DFT results

Task: estimate the the study of doping limits (r2SCAN+rVV10, against HSE06's band edges) result for ordered Cd0.8Zn0.2Se (R3m).
Answer: n-type doping limit below the conduction-band bottom -0.62 eV, p-type doping limit above the valence-band top -0.25 eV and higher doping limit -0.25 eV

Task: estimate the the study of doping limits (r2SCAN, against HSE06's band edges) result for rhombohedral Al4C3 (R-3m).
Answer: n-type doping limit below the conduction-band bottom -0.16 eV and p-type doping limit above the valence-band top 0.10 eV

Task: estimate the the study of doping limits (r2SCAN+rVV10, against HSE06's band edges) result for Cd4BeTe5 (P3m1).
Answer: n-type doping limit below the conduction-band bottom 0.63 eV

Q: What does the study of doping limits (r2SCAN, against HSE06's band edges) give for Ga4PbSb2Te (I-42m)?
A: The n-type doping limit below the conduction-band bottom is 0.06 eV and the p-type doping limit above the valence-band top is 0.39 eV.